First-principles data

m-ZrO2(-111) fluorinated to 18.0 F per nm², ligand transfer F* + SiCl3(CH3) → Cl* + SiFCl2(CH3), which hands Cl to a top Zr atom (originally bonded to 5 F and 3 O), simulation cell with a 1.33 nm² cross-section parallel to the surface by transition-state theory on rev-vdW-DF2//r2SCAN+rVV10 (remark: r2SCAN+rVV10 missed its lab check on barriers; a higher saddle may lie on the way; the starting site has a lower form; the surface is metastable, as it has a lower form) -> log10 of the rate per vacant site in s⁻¹ for barrier crossing from the gas phase, 1 Torr and 150 °C -7.0, log10 of the rate per vacant site in s⁻¹ for barrier crossing from the gas phase, 1 Torr and 250 °C -5.6, log10 of the rate per vacant site in s⁻¹ for barrier crossing from the gas phase, 1 Torr and 350 °C -4.6, log10 k (k in s⁻¹) at 150 °C, starting from the adsorbed state 0.1, log10 k (k in s⁻¹) at 250 °C, starting from the adsorbed state 2.3, log10 k (k in s⁻¹) at 350 °C, starting from the adsorbed state 3.7
clean C54-TiSi2(001) slab, F atom (bonded to Ti of the surface) of reacted SiMe3F (split into C3H9Si (on Si and Ti) and F (on Ti)), surface coverage 0.64 nm⁻² by PBEsol ΔSCF on r2SCAN+rVV10 geometries (remark: its lab check passed, but had no case like this; the thin slab distorts; the surface is metastable, as it has a lower form; other products may be lower) -> F 1s binding energy (referenced to the Fermi level, calibrated to one measured line) 683.88 eV
alpha-quartz SiO2 [P3221], S on O's site next to interstitial F, charge 0, spin 1/2, about C1 symmetry, nucleus: Si with 3 O at 1.60 to 1.61 Å and 1 S at 2.09 Å, 2.09 Å from the atom with the most spin by DD-PBE0 on HSE06 geometries (remark: the isotropic part lacks core polarization) -> isotropic ²⁹Si hyperfine parameter A_iso 28.3 MHz, anisotropic ²⁹Si hyperfine constant b (A∥ = a + 2b) -0.59 MHz
zincblende CdTe, vacancy–Ag complex (V_Te–Ag_Cd), charge +1, atom: Cd with 3 Te at 2.76 to 2.77 Å, 3.5 Å from the defect by PBEsol ΔSCF on r2SCAN geometries (remark: such values missed their lab check, which had only other elements) -> Cd 3d core-electron binding energy shift (ΔCEBE) relative to the pristine lattice 0.70 eV